Relaxed structures from a DFT study of Cd on Al's site in InAl7N8 (Cm)

They can include metastable forms and reference structures, such as a clean host or a free molecule. Learned potentials proposed many of the starting structures, and made any amorphous part.

A periodic cell (Al27CdIn4N32, charge +1, net moment 2 μB), relaxed in HSE06:
64
Lattice="-5.0701 6.3149 5.4776 5.0701 6.3149 -5.4776 -5.1002 6.3149 -5.4806" pbc="T T T"
Al 0.004 10.991 -8.218
N -0.734 9.474 -7.428
Al -2.604 9.412 -7.266
N -0.356 12.617 -7.257
Cd -2.542 12.727 -7.302
Al -2.639 15.835 -7.325
N 1.911 6.32 -5.45
In 0.006 9.475 -5.479
N 2.105 9.509 -5.5
N -3.173 15.779 -5.463
Al -0.044 6.319 -5.447
Al -5.128 9.473 -5.443
N -3.177 9.47 -5.444
Al -5.122 15.787 -5.447
N -3.04 12.611 -5.214
Al 2.528 7.933 -4.571
N -0.702 7.79 -4.5
Al -2.564 7.881 -4.539
N -5.76 8.001 -4.47
N -5.747 10.94 -4.465
N -0.666 11.15 -4.455
N -5.746 14.323 -4.464
Al -2.539 14.253 -4.463
N -5.755 17.262 -4.465
Al -2.543 10.994 -4.446
N 1.787 8.084 -2.864
N 1.786 4.527 -2.848
Al -0.076 7.92 -2.76
N -3.16 4.717 -2.735
Al -0.124 4.738 -2.747
N -3.174 7.916 -2.722
Al -5.077 7.951 -2.747
Al -5.11 11.035 -2.715
N -3.201 11.012 -2.668
Al -0.025 11.076 -2.708
Al -5.105 14.222 -2.716
N -3.197 14.241 -2.684
N -0.71 6.328 -1.969
N -5.818 9.468 -1.959
N -0.731 12.635 -1.954
Al -2.508 3.165 -1.826
N -0.596 3.154 -1.812
Al -2.624 6.318 -1.826
Al -2.509 9.465 -1.812
N -0.605 9.489 -1.803
Al -7.587 12.633 -1.823
N -5.671 12.631 -1.819
Al -2.618 12.631 -1.824
N -3.115 6.32 0.047
In -0.039 6.315 -0.009
N -2.977 9.45 0.003
In -5.082 9.467 -0.016
N -8.073 12.63 -0.005
Al -5.048 6.308 0.106
Al -2.522 11.039 0.878
Al -7.634 11.055 0.923
Al -2.529 4.737 0.964
N -5.734 7.79 1.015
Al -2.529 7.9 0.968
N -5.762 11.156 0.978
N -3.18 4.794 2.762
Al -5.097 7.877 2.765
N -3.18 7.87 2.768
In -5.071 6.32 5.469
